Simulation summary

DFT (r2SCAN) gives Ag₂CdGeSeS₃ (No. 8) (remark: doubtful) a hole eff. mass (directional harmonic avg.) of 0.368 m_0.
WC predicts that W₄Cu (No. 87) (remark: doubtful: it includes the strain energy of another functional's geometry) has a formation energy per atom of 0.30 eV/atom.
DFT (r2SCAN) predicts that CdAl₄P₄Se (No. 160) has a static dielectric constant ε_0 of 9.7.
DFT-PBEsol gives ordered HfPtZn₀.₅Hg₀.₅ (No. 12) a Θ_D (elastic) of 253.3 K.
r2SCAN+rVV10 gives CaNiZn (No. 74) (on the lattice of CaNiAu) an electronic density of states near the Fermi level (within about 0.2 eV) of 0.642 states/eV per atom.
B3LYP predicts that Hf₂TiSnC₄ (No. 156) has a calculated lowest direct band-gap energy E_dir of 2.456 eV.
DFT (r2SCAN) gives YScO3 (Imma) (at 5 GPa) a cell volume per atom of 12.2 Å^3/atom.
DFT-PBEsol gives HfTi₂Au₂NiAl₃ (No. 38) (on the lattice of HfTi2Rh2NiAl3) an electronic density of states near the Fermi level (within about 0.2 eV) of 0.694 states/eV per atom.
hybrid DFT (HSE06) predicts that Yb3LuCo8 (P-4m2) (remark: doubtful: it includes the strain energy of another functional's geometry) has a formation energy per atom of 0.11 eV/atom.
DFT (r2SCAN) gives CaPdGaGe (No. 160) a cell volume per atom of 20.9 Å^3/atom.
DFT (r2SCAN) gives CdBe₄Te₅ (No. 119) a density of 5.248 g/cc, a mean nearest-neighbour (NN) spacing of 2.498 Å, a lattice parameter a of 4.093 Å, a lattice parameter c of 29.71 Å and an average nearest-neighbor distance at the 4-coordinate Be site of 2.470 Å.
DFT (r2SCAN) predicts that Co3NiCu8 (P-3m1) has a lattice parameter a of 4.980 Å, a lattice parameter c of 6.280 Å, a density of 9.156 g/cc and a mean nearest-neighbour (NN) spacing of 2.488 Å.
hybrid DFT (HSE06) predicts that CsIF6 (R-3) has a calculated E_g of 5.31 eV.
DFT (LDA) predicts that Ru₂Ni (No. 164) (+2.4% biaxial strain in the (0001) plane) has an electronic density of states near the Fermi level (within about 0.2 eV) of 1.465 states/eV per atom and an average Fermi velocity of 3.457 10⁵ m/s.
r2SCAN+D3(BJ) predicts that NaKAuP (No. 40) has a calculated E_g of 1.04 eV.
DFT (LDA) predicts that AgCuTlInSe₄ (No. 82) has a max. Γ phonon freq. (computed cell) of 218.6 1/cm and an energy of mixing ΔE_mix (reference states: AgCuIn₂Se₄ and AgCuTl₂Se₄, both in space group I4̄2m) of 0.379 meV/atom.